DFT results

Ni2ZnGe (P4/mmm) | r2SCAN | average Bader charge of Ni -0.18 e | average Bader charge of Zn 0.36 e | average Bader charge of Ge 0.01 e
TiTa<sub>5</sub>Fe<sub>6</sub> (Immm, orthorhombic) | r2SCAN | average Bader charge of Ti 1.32 e | average Bader charge of Ta 0.81 e | average Bader charge of Fe -0.90 e
MnAlCr<sub>4</sub>S<sub>8</sub> (F-43m, cubic) | r2SCAN | average Bader charge of Mn 1.20 e | average Bader charge of Al 2.31 e | average Bader charge of Cr 1.39 e | average Bader charge of S -1.14 e
K<sub>2</sub>Zn<sub>2</sub>CrSe<sub>4</sub> (C2/m, monoclinic) | r2SCAN+rVV10 | average Bader charge of K 0.81 e | average Bader charge of Zn 0.79 e | average Bader charge of Cr 1.08 e | average Bader charge of Se -1.07 e
EuHfS<sub>3</sub> (Pnma, orthorhombic) | r2SCAN | average Bader charge of Eu 1.58 e | average Bader charge of Hf 2.22 e | average Bader charge of S -1.27 e
Zr2Ni3Zn9 (C2/c) | r2SCAN | average Bader charge of Zr 1.54 e | average Bader charge of Ni -0.56 e | average Bader charge of Zn -0.15 e
Na<sub>2</sub>SrHgBr<sub>6</sub> (R3, rhombohedral) | r2SCAN+rVV10 | average Bader charge of Na 0.87 e | average Bader charge of Sr 1.59 e | average Bader charge of Hg 0.82 e | average Bader charge of Br -0.69 e
YMgZnGa (F-43m, cubic) | r2SCAN | average Bader charge of Y 1.44 e | average Bader charge of Mg 1.54 e | average Bader charge of Zn -1.26 e | average Bader charge of Ga -1.72 e